Calculated properties

VNi5 in C2/m, +1.5% uniaxial strain along [001]
functional: DFT-HSE06
mean atomic volume: 10.7 Å3/atom

Au2CaSiSTe3 in Cm, no. 8
functional: r2SCAN+D3(BJ)-ATM
electron effective mass m*: 0.16 m₀

MoCaS4 in I41/a, no. 88
functional: PBE0@PBE
theoretical band-gap energy: 2.06 eV

Bi2TlIn in I-42d, no. 122
functional: GAM
theoretical band-gap energy: 0.00 eV

PdVS2 in R-3m, no. 166
functional: PET-OMat-S (machine-learned potential)
formation enthalpy: -0.68 eV atom⁻¹

ordered HgGe0.5Si0.5As2 in I-4, no. 82
functional: DFT-r2SCAN
frequency of the lowest Γ-point optical mode (negative values denote imaginary frequencies): 25.96 cm^-1

RbMgCl3 in Pm-3m, -1% biaxial strain in the (110) plane
functional: WC
frequency of the lowest Γ-point optical mode (negative values denote imaginary frequencies): 65.03 cm^-1

AgBa2LiBr6 in R3, no. 146
functional: DFT-HSE06
theoretical band-gap energy: 4.33 eV

SrRaS2 in R-3m, no. 166
functional: DFT-HSE06
theoretical band-gap energy: 3.30 eV

Li5PS in P4/mmm, no. 123
functional: vdW-DF-cx
electron effective mass m*: 0.51 m₀

Al3Ni2Co in P4/mmm, no. 123
functional: DFT-r2SCAN
formation enthalpy: -0.64 eV atom⁻¹

ordered Ba0.5Sr0.5RhCoAs2 in C222, no. 21
functional: AM05
remark: doubtful: it includes the strain energy of another functional's geometry
mixing energy relative to SrRhCoAs2 and BaRhCoAs2 in the I-4m2 structure: 4.832 meV per atom

TiSi4C5 in I-4m2, no. 119
functional: DFT-PBEsol
remark: doubtful
electron effective mass m*: 1.42 m₀

Sn3Ge3SeS3Te2 in Cm, no. 8
functional: PET-OMAD-S (machine-learned potential)
bulk modulus B0: 38 GPa

ordered Ca0.5Sr0.5SbAs in Pm, no. 6, with the lattice vectors of BaSrSb2As2
functional: LDA+U
remark: doubtful
density of states within about 0.2 eV of the Fermi energy: 0.276 states/eV per atom

SnCsH2Br in Cm, no. 8
functional: DFT-r2SCAN
harmonic mean of the directional hole effective masses: 0.840 m₀